Within DFT-PBEsol, tetragonal Nb4W5Mo (space group P4/mmm) is found to have a frequency of the lowest Γ-point optical mode (negative values denote imaginary frequencies) of 49.61 cm⁻¹. hexagonal HfNbCS (space group P-6m2) was studied in DFT-PBEsol, where its frequency of the lowest Γ-point optical mode (negative values denote imaginary frequencies) equals 86.83 cm⁻¹. hexagonal Ti4RuAlN2 (space group P-6m2) was studied in DFT-PBEsol, where its frequency of the lowest Γ-point optical mode (negative values denote imaginary frequencies) equals 67.43 cm⁻¹. orthorhombic GaB2As2Sb (space group Imm2) was studied in DFT-PBEsol, where its frequency of the lowest Γ-point optical mode (negative values denote imaginary frequencies) equals 68.49 cm⁻¹. Hf4BiAsP2 (space group P-6m2) was studied in DFT-PBEsol, where its frequency of the lowest Γ-point optical mode (negative values denote imaginary frequencies) equals 76.09 cm⁻¹. orthorhombic TiMo6 (space group Fmmm) was studied in DFT-PBEsol, where its frequency of the lowest Γ-point optical mode (negative values denote imaginary frequencies) equals 63.06 cm⁻¹. monoclinic BiSb3S2Te4 (space group Pm) was studied in PET-OMat-S+D3(BJ) (machine-learned potential), where its frequency of the lowest Γ-point optical mode (negative values denote imaginary frequencies) equals 39.35 cm⁻¹. rhombohedral BiInF6 (space group R-3) was studied in DFT-PBEsol, where its frequency of the lowest Γ-point optical mode (negative values denote imaginary frequencies) equals 70.91 cm⁻¹.